Simulation summary

Formula, System, Functional, Remark, Result
amorphous Al2O3 with 7.2 OH per nm², "reaction W(CO)6 → W(CO)5* + CO at a full inhibitor layer of (dimethylamino)trimethylsilane (bound by SiMe3(NMe2) + H* → SiC3H9* + C2H7N; 2.7 per nm²), less one molecule per cell,, 1.11 nm² cell, gas at 10 Pa", transition-state theory on optB88-vdW//r²SCAN+rVV10, not checked against measurements; one patch of a glass that a learned potential made; the slab has a lower form; with estimated vibrations, "Arrhenius Ea of the reaction from the adsorbed state at 250 °C 1.38 eV; log k (base 10, k in s⁻¹) for the surface reaction from the adsorbed state at 250 °C -2.1; log10 of the backward rate constant (s⁻¹) at 250 °C 2.5; log10 k_des (k_des in s⁻¹) for the gaseous product at 250 °C 12.3; decadic logarithm of the reaction probability per incident molecule at 250 °C -11.5"
bare Ru(0001) slab, "reaction HfCp(NMe2)3 → C11H22HfN3* + H* (by C-H scission; HfCp(NMe2)3 = (cyclopentadienyl)tris(dimethylamido)hafnium) at a full inhibitor layer of benzotriazole (bound by benzotriazole → C6H5N3*; 1.9 per nm²), less one molecule per cell,, 1.57 nm² periodic slab, gas held at 10 Pa", transition-state theory on r²SCAN+rVV10, not checked against measurements; a spectator ligand has slipped on or left its metal; with estimated vibrations, "Arrhenius Ea of the reaction from the adsorbed state at 250 °C 0.46 eV; log10 of the first-order pre-exponential factor for reaction of the adsorbed species in s⁻¹ at 250 °C 13.1; log k (base 10, k in s⁻¹) for the surface reaction from the adsorbed state at 250 °C 8.6; log10 of the backward rate constant (s⁻¹) at 250 °C 3.6; decadic logarithm of the reaction probability per incident molecule at 250 °C 0.0"
bare Cu(111) slab, "reaction C4H4N* + H2 → pyrrole + H* at a full inhibitor layer of pyrrole (bound by pyrrole → C4H4N* + ½ H2; 4.0 per nm²), 1.48 nm² periodic slab, gas held at 10 Pa", transition-state theory on optB88-vdW//r²SCAN+rVV10, r2SCAN+rVV10 missed its lab check on layers' densities and losses, "Arrhenius Ea of the reaction from the adsorbed state at 250 °C 0.90 eV; log k (base 10, k in s⁻¹) for the surface reaction from the adsorbed state at 250 °C 1.0; log10 of the backward rate constant (s⁻¹) at 250 °C 0.4; Arrhenius activation energy of the gaseous product's desorption step, 250 °C 0.84 eV; log10 k_des (k_des in s⁻¹) for the gaseous product at 250 °C 9.0; decadic logarithm of the reaction probability per incident molecule at 250 °C -10.9"
amorphous Si3N4 surface with 4.3 NH2 nm⁻² and 4.3 NH nm⁻², "reaction [C5H7O2]* + Ru(C6H6)(chd) → [C5H7O2]Ru(C6H6)* + chd (Ru(C6H6)(chd) = (benzene)(1,3-cyclohexadiene)ruthenium) at a full inhibitor layer of acetylacetone (enol) (bound by Hacac + NH2* → C5H7O2* + NH3; 3.4 per nm²), 1.16 nm² periodic slab, gas held at 10 Pa", transition-state theory on r²SCAN+rVV10, "not checked against measurements; from a constrained structure, not a true saddle; its edge-sharing tetrahedra may be unusually reactive; one patch of a glass that a learned potential made; the products lie above the transition state; the slab has a lower form; with estimated vibrations", "Arrhenius Ea of the reaction from the adsorbed state at 250 °C 2.76 eV; log10 of the first-order pre-exponential factor for reaction of the adsorbed species in s⁻¹ at 250 °C 13.3; log k (base 10, k in s⁻¹) for the surface reaction from the adsorbed state at 250 °C -13.3; decadic logarithm of the reaction probability per incident molecule at 250 °C -28.9"
bare W(110) slab, "reaction Ru(cymene)(chd) → RuC16H20* + H* + H* (in which further bonds part too; Ru(cymene)(chd) = (1,3-cyclohexadiene)(p-cymene)ruthenium), 1.13 nm² periodic slab, gas held at 10 Pa", transition-state theory on optB88-vdW//r²SCAN+rVV10, "r2SCAN+rVV10 missed its lab check on sticking probabilities; crowded by its periodic images; from a constrained structure, not a true saddle; the adsorbed molecule has a nearly broken bond; with estimated vibrations", "Arrhenius Ea of the reaction from the adsorbed state at 250 °C 0.79 eV; log k (base 10, k in s⁻¹) for the surface reaction from the adsorbed state at 250 °C 6.1"
amorphous SiO2 with 4.1 OH per nm², "reaction Mo(CO)6 → Mo(CO)5* + CO at a full inhibitor layer of benzotriazole (bound by benzotriazole + OH* → C6H4N3* + H2O; 2.1 per nm²), 1.45 nm² cell, gas at 10 Pa", transition-state theory on HSE06-D3(BJ)//r²SCAN+rVV10, not checked against measurements; one patch of a glass that a learned potential made; the slab has a lower form; with estimated vibrations, "Arrhenius Ea of the reaction from the adsorbed state at 250 °C 1.43 eV; log k (base 10, k in s⁻¹) for the surface reaction from the adsorbed state at 250 °C -1.7; log10 of the backward rate constant (s⁻¹) at 250 °C 7.5; Arrhenius activation energy of the gaseous product's desorption step, 250 °C 0.15 eV; log10 k_des (k_des in s⁻¹) for the gaseous product at 250 °C 12.1; decadic logarithm of the reaction probability per incident molecule at 250 °C -11.7"
bare Mo(110) slab, "reaction acetone → C3H5O* + H* (by C-H scission), 1.12 nm² periodic slab, gas held at 10 Pa", transition-state theory on optB88-vdW//r²SCAN+rVV10, r2SCAN+rVV10 missed its lab check on sticking probabilities; the adsorbed molecule has a nearly broken bond, "Arrhenius Ea of the reaction from the adsorbed state at 250 °C 0.40 eV; log k (base 10, k in s⁻¹) for the surface reaction from the adsorbed state at 250 °C 8.9"
pristine (100) surface of TiN, "reaction RuO4 → RuO3* + O* at a full inhibitor layer of CF3COOH (bound by CF3COOH → C2O2F3* + ½ H2; 5.6 per nm²), 1.78 nm² periodic slab, gas held at 10 Pa", transition-state theory on r²SCAN+rVV10, "not checked against measurements; from a constrained structure, not a true saddle; its electronic state is in doubt; other bonds change too; the inhibitors move aside, over an unknown barrier; the top may be a constrained point on the way into the layer; with estimated vibrations", "Arrhenius Ea of the reaction from the adsorbed state at 250 °C 1.41 eV; log10 of the first-order pre-exponential factor for reaction of the adsorbed species in s⁻¹ at 250 °C 11.7; log k (base 10, k in s⁻¹) for the surface reaction from the adsorbed state at 250 °C -1.9; log10 of the one-way (forward) rate per site in s⁻¹ at 250 °C, with no reverse reaction -11.3"
amorphous HfO2 surface with an OH density of 6.7 nm⁻², "reaction [CH3S]* + HfCp(NMe2)3 → NMe2* + [CH3S]Hf(C5H5)(NMe2)2 (HfCp(NMe2)3 = (cyclopentadienyl)tris(dimethylamido)hafnium) at a full inhibitor layer of methanethiol (bound by MeSH + OH* → CH3S* + H2O; 3.3 per nm²), 1.19 nm² periodic slab, gas held at 10 Pa", transition-state theory on rev-vdW-DF2//r²SCAN+rVV10, "not checked against measurements; from a constrained structure, not a true saddle; one patch of a glass that a learned potential made; the true top may be higher; with estimated vibrations", "Arrhenius Ea of the reaction from the adsorbed state at 250 °C 0.56 eV; log k (base 10, k in s⁻¹) for the surface reaction from the adsorbed state at 250 °C 2.7; log10 of the backward rate constant (s⁻¹) at 250 °C 8.9; decadic logarithm of the reaction probability per incident molecule at 250 °C -9.0"
a-MoO3 with 4.1 OH/nm² (Mo native oxide model), "reaction Ru(tmm)(CO)3 → Ru(tmm)(CO)2* + CO (Ru(tmm)(CO)3 = tricarbonyl(trimethylenemethane)ruthenium) at a full inhibitor layer of 3-hexyne (bound by hexyne + H* → C6H11*; 2.7 per nm²), 1.46 nm² periodic slab, gas held at 10 Pa", transition-state theory on HSE06-D3(BJ)//r²SCAN+rVV10, not checked against measurements; an unconfirmed saddle; one patch of a glass that a learned potential made; with estimated vibrations, "Arrhenius Ea of the reaction from the adsorbed state at 250 °C 2.09 eV; log k (base 10, k in s⁻¹) for the surface reaction from the adsorbed state at 250 °C -6.6; log10 of the backward rate constant (s⁻¹) at 250 °C 10.2; decadic logarithm of the reaction probability per incident molecule at 250 °C -19.9"
"amorphous Si2N2O surface model with NH2, OH and NH groups at respective areal densities of 1.7, 3.4 and 3.4 nm⁻²", "reaction N-H* + Ru(EtCp)2 → N-Ru(EtCp)* + EtCpH (Ru(EtCp)2 = bis(ethylcyclopentadienyl)ruthenium), 1.18 nm² periodic slab, gas held at 10 Pa", transition-state theory on optB88-vdW//r²SCAN+rVV10, r2SCAN+rVV10 missed its lab check on sticking probabilities; its edge-sharing tetrahedra may be unusually reactive; one patch of a glass that a learned potential made; the slab has a lower form; with estimated vibrations, "Arrhenius Ea of the reaction from the adsorbed state at 250 °C 1.97 eV; log k (base 10, k in s⁻¹) for the surface reaction from the adsorbed state at 250 °C -6.9; log10 of the backward rate constant (s⁻¹) at 250 °C 8.3; decadic logarithm of the reaction probability per incident molecule at 250 °C -16.9"
hydroxylated m-ZrO2(-111) with 4.5 bridging OH/nm², "reaction O-H* + Ru(tmm)(CO)3 → O-Ru(CO)3(tmm·H)* (Ru(tmm)(CO)3 = tricarbonyl(trimethylenemethane)ruthenium) at a full inhibitor layer of butanal (bound by butanal + H* → C4H9O*; 3.0 per nm²), less one molecule per cell,, 1.33 nm² periodic slab, gas held at 10 Pa", transition-state theory on HSE06-D3(BJ)//r²SCAN+rVV10, "not checked against measurements; from a constrained structure, not a true saddle; the true top may be higher; with estimated vibrations", "Arrhenius Ea of the reaction from the adsorbed state at 250 °C 1.20 eV; log k (base 10, k in s⁻¹) for the surface reaction from the adsorbed state at 250 °C 2.4; log10 of the backward rate constant (s⁻¹) at 250 °C 6.1; log10 of the one-way (forward) rate per site in s⁻¹ at 250 °C, with no reverse reaction -2.2"
"disordered RuO2 layer on Ru(0001), with 3.8 OH per nm² (a model of ruthenium's native oxide)", "reaction [C6H6N]* + HfCl4 → Cl* + [C6H6N]HfCl3 at a full inhibitor layer of aniline (bound by aniline + OH* → C6H6N* + H2O; 3.8 per nm²), 1.57 nm² cell, gas at 10 Pa", transition-state theory on rev-vdW-DF2//r²SCAN+rVV10, "not checked against measurements; from a constrained structure, not a true saddle; its electronic state is in doubt; one patch of a glass that a learned potential made; the products lie above the transition state; with estimated vibrations", "Arrhenius Ea of the reaction from the adsorbed state at 250 °C 1.01 eV; log k (base 10, k in s⁻¹) for the surface reaction from the adsorbed state at 250 °C 3.4; decadic logarithm of the reaction probability per incident molecule at 250 °C -12.7"
amorphous Ta2O5 with 4.7 OH per nm², "reaction O-[C3H9Si]* + MoCl5 → O-MoCl4* + [C3H9Si]Cl at a full inhibitor layer of (dimethylamino)trimethylsilane (bound by SiMe3(NMe2) + H* → SiC3H9* + C2H7N; 3.9 per nm²), 1.27 nm² cell, gas at 10 Pa", transition-state theory on HSE06-D3(BJ)//r²SCAN+rVV10, not checked against measurements; a higher saddle may lie on the way; an unconfirmed saddle; one patch of a glass that a learned potential made; other bonds change too; the slab has a lower form; with estimated vibrations, "Arrhenius Ea of the reaction from the adsorbed state at 400 °C 2.77 eV; log k (base 10, k in s⁻¹) for the surface reaction from the adsorbed state at 400 °C -7.9; log10 of the backward rate constant (s⁻¹) at 400 °C 5.9; decadic logarithm of the reaction probability per incident molecule at 400 °C -20.6"